Calculated properties

Crystal & Case & Method & Remark & Result \\
\hline
gas-phase reaction AlCl3 + PH3 → Al(PH2)Cl2 + HCl & - & ωB97M-V//ωB97X-D3(BJ) & - & ΔH_rxn at 298 K 101.2 kJ/mol; ΔGr at 1 bar and 100 °C 96.5 kJ/mol; ΔGr at 1 bar and 200 °C 95.1 kJ/mol; ΔGr at 1 bar and 300 °C 93.6 kJ/mol; ΔGr at 1 bar and 400 °C 91.9 kJ/mol \\
vapor-phase conversion of CoCl2 into CoH(OH)Cl2 via H2O oxidative addition & - & CCSD(T)//ωB97X-D3(BJ) & the same calculation in ωB97M-V missed its lab check on transition metals' reaction enthalpies; a large T1 diagnostic; a species has a lower, rearranged form & ΔH_rxn at 298 K 196.8 kJ/mol \\
gas-phase reaction Si(CH3)3(OH) + H2O → Si(CH3)2(OH)2 + CH4 & - & CCSD(T)//ωB97X-D3(BJ) & - & ΔH_rxn at 298 K -116.4 kJ/mol \\
the gas-phase ligand exchange Ti(CH3)CpCl2 + Al(CH3)3 → Ti(CH3)2CpCl + Al(CH3)2Cl & - & PW6B95-D3(BJ)//ωB97X-D3(BJ) & not checked against measurements & ΔH_rxn at 298 K 16.2 kJ/mol \\
the gas-phase protolysis WH3Cl2 + H2 → WH4Cl + HCl & - & PW6B95-D3(BJ)//ωB97X-D3(BJ) & the same calculation in ωB97M-V missed its lab check on transition metals' reaction enthalpies; strong spin-orbit coupling is left out & ΔH_rxn at 298 K 145.7 kJ/mol \\
formation of W(SiBrCl2)Br4 from WBr5 and SiCl2 via gas-phase insertion & - & PW6B95-D3(BJ)//ωB97X-D3(BJ) & the same calculation in ωB97M-V missed its lab check on transition metals' reaction enthalpies; strong spin-orbit coupling is left out; the bond is only partly broken in the product & ΔH_rxn at 298 K -165.0 kJ/mol \\
the gas-phase protolysis SnH3Cl + H2 → SnH4 + HCl & - & r²SCAN-D4//ωB97X-D3(BJ) & - & ΔH_rxn at 298 K 76.6 kJ/mol \\
gas-phase reaction Al(CH3O)Cl2 + CH3OH → Al(CH3O)2Cl + HCl & - & ωB97M-V//ωB97X-D3(BJ) & - & ΔH_rxn at 298 K 19.6 kJ/mol; ΔGr at 1 bar and 100 °C 28.4 kJ/mol; ΔGr at 1 bar and 200 °C 31.2 kJ/mol; ΔGr at 1 bar and 300 °C 34.0 kJ/mol; ΔGr at 1 bar and 400 °C 36.8 kJ/mol \\
gas-phase reaction Pt(CH2CHCH2)2 + HI → Pt(CH2CHCH2)I + CH3CHCH2 & - & CCSD(T)//ωB97X-D3(BJ) & the same calculation in ωB97M-V missed its lab check on transition metals' reaction enthalpies & ΔH_rxn at 298 K -55.0 kJ/mol \\
the gas-phase insertion SiCl4 + GeH2 → GeH2ClSiCl3 & - & r²SCAN-D4//ωB97X-D3(BJ) & - & ΔH_rxn at 298 K -166.6 kJ/mol \\
gas-phase oxidative addition Ir(hfac)(CO)2 + CH4 → IrH(hfac)(CH3)(CO)2 & hfac: hexafluoroacetylacetonate & PBE0-D3(BJ)//ωB97X-D3(BJ) & the same calculation in ωB97M-V missed its lab check on transition metals' reaction enthalpies & ΔH_rxn at 298 K 49.1 kJ/mol \\
gas-phase ligand-exchange reaction NiCl2 + In(CH3)3 → Ni(CH3)Cl + In(CH3)2Cl & - & CCSD(T)//ωB97X-D3(BJ) & not checked against measurements & ΔH_rxn at 298 K -2.0 kJ/mol \\
SiH(CH3)3 + NH2 → SiH(CH2)(CH3)2 + NH3 (abstraction, gas phase) & - & CCSD(T)//ωB97X-D3(BJ) & - & ΔH_rxn at 298 K -24.3 kJ/mol \\
gas-phase reaction TaH3Cl2 + H2 → TaH4Cl + HCl & - & PBE0-D3(BJ)//ωB97X-D3(BJ) & the same calculation in ωB97M-V missed its lab check on transition metals' reaction enthalpies & ΔH_rxn at 298 K 197.0 kJ/mol \\
vapor-phase conversion of RuH2(PF3)3 into RuH3(SiH3)(PF3)3 via SiH4 oxidative addition & - & PW6B95-D3(BJ)//ωB97X-D3(BJ) & the same calculation in ωB97M-V missed its lab check on transition metals' reaction enthalpies; an atom bridges the metal and another atom in the product; the path may end in a higher isomer of the product & ΔH_rxn at 298 K -99.6 kJ/mol \\
IrCl(CO)3 + SiH3 → Ir(CO)3 + SiH3Cl (abstraction, gas phase) & - & CCSD(T)//ωB97X-D3(BJ) & the same calculation in ωB97M-V missed its lab check on transition metals' reaction enthalpies; strong spin-orbit coupling is left out & ΔH_rxn at 298 K -61.3 kJ/mol \\